Computed values

[DFT (r2SCAN)] Y4Zn3Al [Pmmm, orthorhombic]: shear modulus of elasticity = 42 GPa, modulus of elasticity = 103 GPa
[DFT (r2SCAN)] Y3MgIn2 [Cmmm, orthorhombic]: shear modulus of elasticity = 32 GPa, modulus of elasticity = 81 GPa
[DFT (r2SCAN)] La2SnTe [I4_1/amd, tetragonal]: shear modulus of elasticity = 29 GPa, modulus of elasticity = 73 GPa
[r2SCAN+rVV10] BiTeO4 [Cc, monoclinic]: shear modulus of elasticity = 43 GPa, modulus of elasticity = 112 GPa
[DFT-PBEsol] SrAgBi [P6_3/mmc, hexagonal]: shear modulus of elasticity = 25 GPa, modulus of elasticity = 64 GPa
[DFT (r2SCAN)] CuMg2GaSe4 [I-42m]: shear modulus of elasticity = 22 GPa, modulus of elasticity = 59 GPa
[DFT (r2SCAN)] CuBe2GaSe4 [I-4]: shear modulus of elasticity = 43 GPa, modulus of elasticity = 109 GPa
[r2SCAN+D4] Cu3TaSe3S [R3m]: shear modulus of elasticity = 26 GPa, modulus of elasticity = 65 GPa
[r2SCAN+U] La4MgMo2O12 [P-1, triclinic]: shear modulus of elasticity = 73 GPa, modulus of elasticity = 186 GPa
[r2SCAN+rVV10] Sr5P8 [C2/m, monoclinic]: shear modulus of elasticity = 35 GPa, modulus of elasticity = 86 GPa
[DFT (r2SCAN)] LuAgTe2 [P3m1, trigonal]: shear modulus of elasticity = 15 GPa, modulus of elasticity = 40 GPa
[DFT (r2SCAN)] SrCaYBiO6 [P-1, triclinic]: shear modulus of elasticity = 68 GPa, modulus of elasticity = 175 GPa
[r2SCAN+rVV10] holmium oxysulfide [P-3m1, trigonal]: shear modulus of elasticity = 76 GPa, modulus of elasticity = 194 GPa
[DFT (r2SCAN)] TlScMo2O8 [P-3m1, trigonal]: shear modulus of elasticity = 19 GPa, modulus of elasticity = 49 GPa
[r2SCAN+rVV10] BaDyCuTe3 [Cmcm, orthorhombic]: shear modulus of elasticity = 22 GPa, modulus of elasticity = 56 GPa
[DFT (r2SCAN)] Ba3CuZn3 [Imm2, orthorhombic]: shear modulus of elasticity = 6 GPa, modulus of elasticity = 16 GPa
[DFT (r2SCAN)] Li2Sn2Se3 [C2/m, monoclinic]: shear modulus of elasticity = 17 GPa, modulus of elasticity = 41 GPa
[r2SCAN+rVV10] BaZnSbF [P4/nmm]: shear modulus of elasticity = 21 GPa, modulus of elasticity = 55 GPa
[DFT-PBEsol] α-diplatinum silicide: shear modulus of elasticity = 76 GPa, modulus of elasticity = 205 GPa
[DFT (r2SCAN)] Pb2Ti3O8 [C2/m, monoclinic]: shear modulus of elasticity = 38 GPa, modulus of elasticity = 97 GPa
[DFT (r2SCAN)] HfZr3O [P-1]: shear modulus of elasticity = 66 GPa, modulus of elasticity = 170 GPa
[DFT (r2SCAN)] Y2Os5P2 [P4/mmm, tetragonal]: shear modulus of elasticity = 88 GPa, modulus of elasticity = 231 GPa
[DFT (r2SCAN)] Cu3Au7 [C2/m, monoclinic]: shear modulus of elasticity = 28 GPa, modulus of elasticity = 80 GPa
[r2SCAN+rVV10] CsAgThS3 [Cmcm, orthorhombic]: shear modulus of elasticity = 22 GPa, modulus of elasticity = 55 GPa